Simulation summary

bixbyite In2O3 (Ia-3), Hg on In's site, charge 0, spin 1/2, on the In site with 6 O at a mean 2.19 Å, about C2 symmetry, nucleus: In with 6 O at 2.16 to 2.19 Å, 2.19 Å from the atom with the most spin, mean of 2 alike by HSE06 (remark: the isotropic part lacks core polarization) → A_iso(¹¹⁵In) -43.1 MHz, ¹¹⁵In dipolar hyperfine coupling T (A∥ = A_iso + 2T) 1.45 MHz